Computed values

crystal; symmetry; theory; result
C₂₆H₃₄I₂N₆Ni; P-1; r²SCAN+rVV10; "I quadrupolar coupling constant C_Q (absolute value) 828 MHz; highest zero-field quadrupole resonance frequency of the I nuclei 245 MHz"
SrPdSnGe₂; I4mm; DFT-r2SCAN; "Ge quadrupolar coupling constant C_Q (absolute value) 43.8 MHz; highest zero-field quadrupole resonance frequency of the Ge nuclei 7.27 MHz"
MgCrV3S8; R3m; DFT-r2SCAN; "Cr quadrupolar coupling constant C_Q (absolute value) 0.388 MHz; highest zero-field quadrupole resonance frequency of the Cr nuclei 0.194 MHz; EFG V_zz (V) -1.42 ×10²¹ V/m²; electric field gradient asymmetry η at the vanadium nucleus 0.79; V quadrupolar coupling constant C_Q (absolute value) 1.79 MHz; highest zero-field quadrupole resonance frequency of the V nuclei 0.358 MHz"
K₂PdS₂; Immm; DFT-r2SCAN; "S quadrupolar coupling constant C_Q (absolute value) 16.0 MHz; highest zero-field quadrupole resonance frequency of the S nuclei 8.15 MHz"